Computed values

Nb(CH3O)5 + SiH4 → Nb(CH3O)4(SiH3) + CH3OH (silylation, gas phase) by ωB97X-D3(BJ) → activation entropy at 298 K and 1 bar (from separated reactants, singlet path) -149.5 J/(mol K), zero-point contribution to the activation enthalpy (from separated reactants, singlet path) 0.3 kJ/mol
a-InGaO (In:Ga = 1:2), Ga atom (with a share of the trapped electrons; neighbours O at 1.84, 1.84 and 1.94 Å; nearest metal In at 2.70 Å; 3.44 Å from the defect) at interstitial H (charge -1; as a hydroxyl; nearest metals In at 2.6 Å, In at 2.8 Å, Ga at 2.9 Å, Ga at 3.0 Å and Ga at 3.4 Å) by r²SCAN (remark: a learned potential made the glass; metals trap two of the electrons, and in HSE06 such forms are almost never as stable as charge +1) → gain of s electrons in the atom's sphere (relative to the same atom without the defect) 0.06
reaction Al(CH3)I2* → AlI2* + CH3* on Al-terminated γ-TiAl(110) by harmonic transition-state theory on r²SCAN+rVV10//rev-vdW-DF2 (remark: the same calculation in rev-vdW-DF2 missed its lab check on barriers; the slab's lower magnetic state isn't used) → log10 of the forward rate constant in s⁻¹ (200 °C) 9.4, log10 of the forward rate constant in s⁻¹ (300 °C) 9.9, log10 of the forward rate constant in s⁻¹ (400 °C) 10.2, log10 of the backward rate constant in s⁻¹ (300 °C, per site at unit coverages) 11.2, log10 of the reaction probability per collision from the gas (300 °C) 0.0
α-tantalum metal, substitutional Sb (Sb(Ta)) by RPBE (remark: the same calculation in PBEsol missed its lab check) → isotropic principal value of the elastic dipole (positive if it expands the crystal) 3.4 eV
diamond-cubic Ge in Fd-3m, Bi on Ge's site, at the measured lattice, charge +1, atom: Ge with 3 Ge at 2.44 Å and 1 Bi at 2.68 Å, 2.7 Å from the defect by r²SCAN → Bader charge of Ge (ground state) -0.01 e, change in the Bader charge of Ge (from the perfect crystal) -0.01 e
reaction MoCp(CO)2(NO)* → Mo(CO)2(NO)* + (Cp)* on Mo(110) precovered with 4.6 H per nm², surface cell area 1.75 nm² by r²SCAN+rVV10//rev-vdW-DF2 (remark: the same calculation in rev-vdW-DF2 missed its lab check on clean surfaces' barriers; DFT didn't follow the whole path; the clean surface's value is doubtful) → energy of the transition state less that on the clean surface, both relative to the gas 0.07 eV
amorphous In-Ga-Zn-O (In:Ga:Zn = 5:1:6), Zn atom (bonded to 4 O; 2.89 Å from the defect) at an O vacancy (charge +2; the missing O was bonded to 1 In and 3 Zn; nearest metals Zn at 1.8 Å, Zn at 2.4 Å, Zn at 2.5 Å, Zn at 2.9 Å and In at 3.2 Å) by HSE06 on r²SCAN geometries (remark: such values missed their lab check; a learned potential made the glass) → quadrupole coupling C_Q of ⁶⁷Zn -8.9 MHz
reaction Ru(cymene)(chd)* → Ru(chd)* + cymene* on Ru(0001) precovered with 10.1 H per nm², 1.59 nm² cell, chd: 1,3-cyclohexadiene, cymene: p-cymene by harmonic transition-state theory on optB88-vdW//rev-vdW-DF2 (remark: the same calculation in rev-vdW-DF2 missed its lab check on clean surfaces' barriers; the search may have missed a lower arrangement of the layer; the path may rise further; only an estimate, as no saddle converged; may be too fast, as any rise to the separated fragments isn't counted) → log10 of the forward rate constant in s⁻¹ (200 °C) 3.5, log10 of the forward rate constant in s⁻¹ (300 °C) 5.1, log10 of the forward rate constant in s⁻¹ (400 °C) 6.3
GaAs(110), outermost Ga atoms each bonded to one OH, outermost As atoms each bonded to one H, reaction O-H* + Hf(NMe2)4 → O-Hf(NMe2)3* + HNMe2 (first ligand exchange), 1.35 nm² surface cell by r²SCAN+rVV10 (remark: this method missed its lab check on barriers; a barrierless path may exist; a lower path may exist) → activation barrier (from the adsorbed state) 0.05 eV, transition-state energy (relative to the separated reactants) -1.23 eV, reverse barrier (from the adsorbed products) 0.84 eV, overall barrier (largest rise from any state to a later one, desorption included) 0.69 eV
the gas-phase dissociative ionization e⁻ + InH3(NH3) → InH2(NH3) + H⁺ + 2 e⁻ by ωB97M-V//ωB97X-D3(BJ) (remark: not checked against measurements) → thermochemical threshold energy at 0 K 16.65 eV
Ga dangling bond (backed by two As and one O) with added H near the interface of Al2O3 on Ga-terminated GaAs(001), depth 0.7 Å in GaAs from interface 1, upper cation-terminated GaAs(001)/Al2O3 interface by HSE (remark: one site in one model; a lower structure may be missing; not checked against measurements) → passivation reaction energy (negative if exothermic) exchanging atoms with H2 molecules (Fermi level at mid-gap of GaAs) -0.34 eV
anatase titania, Al-H pair (Al(Ti)–H(i)), defect charge of 0 by r²SCAN → Bader charge of O (one atom 4.5 Å from the defect's centre) -1.16 e, Bader charge of O (one atom 4.9 Å from the defect's centre) -1.15 e
wurtzite BeO in P63mc, interstitial Li by HSE (remark: a lower state may be missing; this method missed its lab check on levels) → zero phonon line (hole capture at charge 0) 8.53 eV, relaxation energy (hole capture at charge 0) 2.94 eV, mean phonon energy (hole capture at charge 0) 93 meV, lower bound on the Huang Rhys factor (hole capture at charge 0) 31.7, classical barrier to nonradiative capture (hole capture at charge 0) 2.66 eV, emission peak if radiative (hole capture at charge 0) 5.59 eV
gallium(III) nitride, Ge-vacancy pair (Ge(Ga)–V(Ga)), charge +1, spin 3/2, about C1 symmetry, nucleus: Ga with 4 N at 1.93 to 1.94 Å, 1.93 Å from the atom with the most spin by r²SCAN on HSE06 geometries (remark: the ground state is unsure) → quadrupole coupling eQVzz/h of ⁶⁹Ga 9.54 MHz, net spin on the atom (in its Voronoi cell) -0.005 electrons
Na atom inserted into amorphous Zn2SiO4, charge state q = +1, arithmetic mean over cells by r²SCAN (remark: a learned potential made the glass) → Bader charge of Na (at the transition state of migration) 0.86 e, net spin moment (at the transition state of migration) 0 μB, distance from Na to its nearest atom (at the transition state of migration) 2.10 Å, strain energy of the glass (at the transition state of migration) 1.11 eV
gas-phase dissociative ionization e⁻ + AlCl(OtBu) → Al(OtBu)⁺ + Cl + 2 e⁻ by CCSD(T)//ωB97X-D3(BJ) (remark: not checked against measurements) → thermochemical threshold energy at 0 K 11.47 eV